Simulation summary

trigonal ordered GeS1.5Se0.5 [P3m1] by PBE+D3(BJ) → ρ 4.439 g/cc, mean distance to the closest neighbouring atom 2.446 angstrom, unit-cell parameter a 3.450 angstrom, length of lattice vector c 11.62 angstrom, mean distance between the germanium site and the 6 closest atoms 2.457 angstrom
LiAlPF [P63mc] by DFT (PBEsol) → ρ 2.618 g/cc, mean distance to the closest neighbouring atom 2.077 angstrom, unit-cell parameter a 4.155 angstrom, length of lattice vector c 7.117 angstrom, mean distance between the fluorine site and the 4 closest atoms 2.113 angstrom
A15 vanadium-gallium, (001)-plane biaxial strain: +2% by DFT (PBE) → ρ 6.632 g/cc, mean distance to the closest neighbouring atom 2.416 angstrom, minimum first-shell coordination distance d_min of Ga 2.662 angstrom, first-shell Ga bond distance (max.) 2.707 angstrom, ε_zz (z normal to the (001) plane) -2.340 % [lab value: unstrained V3Ga (Pm-3n): density = 6.64 g/cm³ (x-ray lattice parameters)]
rhombohedral ordered Sn0.25Ge0.75O2 [R-3] by DFT (PBEsol) → ρ 6.902 g/cc, mean distance to the closest neighbouring atom 1.910 angstrom, unit-cell parameter a 6.979 angstrom, length of lattice vector c 7.950 angstrom, mean distance between the germanium site and the 6 closest atoms 1.926 angstrom
rhombohedral AlIn3NSb3 [R3m] by DFT (PBEsol) → ρ 5.769 g/cc, mean distance to the closest neighbouring atom 2.326 angstrom, unit-cell parameter a 8.485 angstrom, length of lattice vector c 10.40 angstrom, mean distance between the nitrogen site and the 4 closest atoms 2.172 angstrom
trigonal Sn3STe2 [P-3m1], P-3m1 chemical order, 17% hetero-pairs by DFT (PBE) → ρ 5.931 g/cc, mean distance to the closest neighbouring atom 3.089 angstrom, unit-cell parameter a 4.400 angstrom, length of lattice vector c 21.49 angstrom
rhombohedral Mo2CoPdSi2 [R-3m] by DFT (PBEsol) → ρ 7.402 g/cc, mean distance to the closest neighbouring atom 2.407 angstrom, unit-cell parameter a 4.147 angstrom, length of lattice vector c 18.68 angstrom, mean distance between the palladium site and the 8 closest atoms 2.496 angstrom
cubic RbW2O6 [Fd-3m], (001)-plane biaxial strain: -1.6% by DFT-LDA → ρ 6.939 g/cc, mean distance to the closest neighbouring atom 2.044 angstrom, minimum first-shell coordination distance d_min of O 1.900 angstrom, first-shell O bond distance (max.) 1.914 angstrom, ε_zz (z normal to the (001) plane) 1.159 %
trigonal TiTaCN [P3m1] by DFT (PBEsol) → ρ 10.06 g/cc, mean distance to the closest neighbouring atom 2.190 angstrom, unit-cell parameter a 2.960 angstrom, length of lattice vector c 5.542 angstrom, mean distance between the tantalum site and the 6 closest atoms 2.214 angstrom
trigonal Sb6TeSe5 [P3m1] by PBE+D3(BJ) → ρ 6.316 g/cc, mean distance to the closest neighbouring atom 2.884 angstrom, unit-cell parameter a 4.122 angstrom, length of lattice vector c 22.39 angstrom, d_avg (Sb site to first-shell neighbours) 2.951 angstrom
tetragonal Ga2Al3SbAs4 [I-4m2] by DFT (PBEsol) → ρ 4.429 g/cc, mean distance to the closest neighbouring atom 2.486 angstrom, unit-cell parameter a 4.086 angstrom, length of lattice vector c 28.83 angstrom, mean distance between the antimony site and the 4 closest atoms 2.616 angstrom
FeCoPt [P3m1] by DFT (PBEsol) → ρ 13.63 g/cc, mean distance to the closest neighbouring atom 2.491 angstrom, unit-cell parameter a 2.650 angstrom, length of lattice vector c 6.207 angstrom, mean distance between the platinum site and the 12 closest atoms 2.653 angstrom